rhombohedral perovskite LaAlO$_3$, substitutional Ta impurity at the Al site; r²SCAN (remark: this charge state isn't settled); Ta–O nearest-neighbour bond length for charge +1: 1.99 angstrom; displacement of Ta from the lattice site in charge state +1: 0.00 angstrom